DFT results

| Formula | Symmetry | Case | Method | Remark | Result |
|---|---|---|---|---|---|
| NbSi2 | P6_222 | platinum incorporated on the silicon sublattice | r2SCAN meta-GGA | not checked against measurements | dissolution energy of Pt with elemental bulk Pt and Si as reference states 0.84 eV |
| SnO2 (P42/mnm) doped on the Sn site at an atomic ratio As/(As + Sn) = 2.08% (5.7×10²⁰ cm⁻³) | - | periodic dopants in the neutral charge state, lattice vectors of the r2SCAN-relaxed undoped host, spin-orbit effects omitted | LAK on r²SCAN geometries | the same calculation in HSE06 missed its lab check | calculated change in Eg with doping (host-like valence edge to host-like conduction edge) -0.191 eV |
| non-crystalline Si4O5N2 | - | reaction Si-N + HCl → Si-Cl + H-N of one molecule with one Si-N bond, one 1.75 Å Si-N bond singled out for a low TS, attacked Si center bearing 2 O and 2 N, outgoing N attached to 3 Si with its other bonds 115° and 129° from the one that breaks | transition-state theory on r²SCAN+rVV10 | not checked against measurements; a learned potential made the glass; may be several orders of magnitude too high; rough, as the saddle's unstable mode wasn't resolved; the attacked bond doesn't fully break; no tunnelling or back reaction | log10 rate coefficient (s⁻¹, molecule already at the bond, 25 °C) 3.1; log10 of the reaction rate per bond in s⁻¹ at 25 °C, in equilibrium with the gas at 1 bar 3.0 |
| amorphous InGaZnO4 with a surface OH density of 6.9 nm⁻² | - | band of the rock of CH3 bonded to Si (the lower in wavenumber of 2 such; one mode per cell) at the reacting site after the step O-H* + O-SiMe2(NMe2)* → (O)2SiMe2* + HNMe2 (earlier: SiMe2(NMe2)2 binds at O-H and loses NMe2 as HNMe2), computational cell 1.2 nm² in area | rev-vdW-DF2 | such values missed their lab check in r2SCAN+rVV10; one small patch, and a learned potential made the glass; the product may have lower forms | harmonic vibrational wavenumber ν̃ 733 cm^-1 |
| HfNF3 adsorbed on the Hf/N termination of HfN(100) | - | - | RPBE//rev-vdW-DF2 | the same calculation in rev-vdW-DF2 missed its lab check | formation energy taking Hf(s), HF(g), NH3(g) and H2(g) as the reference states -7.02 eV |
| reaction Ni(acac)2* → Ni(CH3C(O)CHC(CH2)O)(acac)* + H* on Ni/Si-terminated NiSi(111) precovered with 2.6 N(CH3)2 per nm² | - | 1.54 nm² cell, acac: acetylacetonate | optB88-vdW//rev-vdW-DF2 | the same calculation in rev-vdW-DF2 missed its lab check on clean surfaces' barriers; the layer rearranges into a higher form than its reference, and a lower one may exist; an adsorbed state may be short-lived; a lower path, on which other bonds change too, may exist; only an estimate, as no saddle converged | activation energy (Ea) relative to the adsorbed reactant state 1.72 eV |
| In-Ga-O in the amorphous phase (In:Ga at. ratio 1:1) | - | O atom (of a hydroxyl; neighbours Ga at 1.83 Å (which has 4 O), In at 2.16 Å (6 O), In at 2.26 Å (7 O); H at 1.110 Å; 1.11 Å from the defect) at interstitial H (charge +1; as a hydroxyl; nearest metals Ga at 2.4 Å, Ga at 2.5 Å, In at 2.6 Å, In at 2.6 Å and In at 2.7 Å) | LAK with a full core hole on r²SCAN geometries | such values missed their lab check; a learned potential made the glass | shift in the O K-edge absorption threshold with respect to the same atom without the defect 0.84 eV; change in oxygen K-edge X-ray absorption centroid energy from that of the same atom without the defect 1.10 eV |
| unfunctionalized GaN(10-10) | - | ordered monolayer of the carboxylic acid C11H5F17O2 (R-COOH → RCOO* + H*, R = 1H,1H,2H,2H-perfluorodecyl, H* on a surface anion), 1-molecule cell, 3.04 molecules/nm² | rev-vdW-DF2 | not checked against measurements | reaction energy per molecule relative to the uncoated surface and gas-phase molecules (negative = favorable) -4.19 eV; area-normalized reaction energy with respect to the uncoated substrate and the vapor (negative values favorable) -12.7 eV/nm² |
| Ge(110) with one H on each top Ge atom | - | etch step (*Ge)(*GeH)2GeCl + Cl2(g) → (*GeH)2GeCl2 + *GeCl (Cl2 breaking the Ge-Ge back bond), periodic surface cell, 1.36 nm² in area | HSE06-D3(BJ)//r²SCAN+rVV10 | not checked against measurements | reaction energy referenced to the separated reactants -2.08 eV |
| amorphous HfO2/monolayer WS2 stack | - | O atom (bonded to 2 Hf at 1.96 Å with an angle of 138°; 3.0 Å from the defect's centre; 1.7 Å into the amorphous HfO2 from the interface) at an O dangling bond (backed by one Hf) with F in place of the O (charge 0; 1.5 Å into the amorphous HfO2 from the interface) in a stack | r²SCAN ΔSCF on HSE06+D3(BJ) geometries | atoms' shifts narrowly missed their lab check; one small model of the interface | O 1s core-level shift with respect to the mean binding energy in the interior of a-HfO2 without the defect -0.66 eV |
| amorphous oxide with a metal composition of In:Ga:Zn = 3:1:1 | - | O atom (bonded to 3 In and 1 Zn at 1.87 to 2.27 Å), quenched structure 7, no defects | LAK on r²SCAN geometries | such values missed their lab check; a learned potential made the glass | ¹⁷O quadrupolar coupling constant C_Q 2.62 MHz |
| β-Ga2O3 (C2/m) with Mn on 8.33% of the Ga sites (3.2×10²¹ cm⁻³) | - | periodic array of neutral dopants, site beside 6 O, at the undoped r2SCAN lattice, site symmetry m, no spin-orbit coupling | TASK on r²SCAN geometries | not checked against measurements; another form is close in energy, and other methods may prefer it | calculated mean position of the second-lowest majority-spin Mn d level in the band gap above the VBM 2.45 eV; calculated bottom of the second-lowest majority-spin Mn d level in the gap (above the valence band edge) 2.26 eV; calculated top of the second-lowest majority-spin Mn d level in the gap (above the valence band edge) 2.54 eV; filling of the second-lowest in-gap Mn d level (majority spin) 0.0 %; share on Mn of the second-lowest majority-spin Mn d level in the gap 61 % |